Compound; Space group; System; Functional; α_HSE06(254 nm) [per μm]; ion-clamped IPA dielectric constant computed on HSE06 bands; Abbe number from the HSE06 band structure
PbSb2O6; P-31m; wavelength: 254; HSE06 with independent particles; 16.25; 3.78; 27.6